Simulation summary

Al1 Cu3 (space group Pmmn), freestanding NW (wire axis ∥ [010], D = 0.77 nm), with lattice parameter a smaller than b, repeat of 20 atoms, stoichiometry Al5Cu15, 300 K, conduction along the wire axis, projected onto atomic spheres by r2SCAN -> fraction of the ballistic conductance carried by undercoordinated atoms 81.0 %
Si2 Zr1 (space group Cmcm), isolated 1.91 nm thick (110) slab, 32 atomic planes thick, silicon outermost on each side, initially 0.37 Å from the silicon plane beneath, conduction along [001] at 300 K, decomposed by atomic-sphere weights by r2SCAN -> layer-resolved ballistic conductance fraction (layer 7 from the top, Si plane) 1.3 %, layer-resolved ballistic conductance fraction (layer 8 from the top, Si plane) 1.0 %, layer-resolved ballistic conductance fraction (layer 9 from the top, Si plane) 1.7 %, layer-resolved ballistic conductance fraction (layer 10 from the top, Zr plane) 4.6 %, layer-resolved ballistic conductance fraction (layer 11 from the top, Zr plane) 4.4 %, layer-resolved ballistic conductance fraction (layer 12 from the top, Si plane) 0.9 %
Al2 Cu1 (space group I4/mcm), isolated 3.11 nm thick (110) slab, 29-layer slab, Al-terminated on both sides, outermost Al–Al interlayer spacing 1.35 Å before relaxation, ordered N adlayer on the top surface at 4.9 atoms/nm², transport along [001] at 300 K, projected onto atomic spheres by r2SCAN -> layer-resolved ballistic conductance fraction (layer 18 from the top, Al plane) 1.6 %, layer-resolved ballistic conductance fraction (layer 19 from the top, Cu plane) 8.4 %, layer-resolved ballistic conductance fraction (layer 20 from the top, Al plane) 1.6 %, layer-resolved ballistic conductance fraction (layer 21 from the top, Al plane) 3.2 %, layer-resolved ballistic conductance fraction (layer 22 from the top, Al plane) 1.6 %, layer-resolved ballistic conductance fraction (layer 23 from the top, Cu plane) 7.9 %